First-principles data

(11-20) trigonal ordered Mg0.5Hg0.25Zn0.25S surface (space group P3m1), slab thickness = 6.0 Å
functional: r2SCAN meta-GGA
surface energy: 0.51 J/m²

(101) tetragonal Zr2N2O surface (space group I4/mmm), slab thickness = 11.3 Å
functional: r2SCAN+D3(BJ)-ATM+SOC
remark: doubtful: it includes the strain energy of another functional's geometry
surface energy: 1.16 J/m²

Sr2Ag (space group I4/mcm), (101) surface, 13.2 Å film
functional: PET-MAD-S 1.6 (machine-learned potential)
surface energy: 0.46 J/m²

(001) orthorhombic AgAu surface (space group Pmma), slab thickness = 15.0 Å
functional: r2SCAN meta-GGA
surface energy: 0.91 J/m²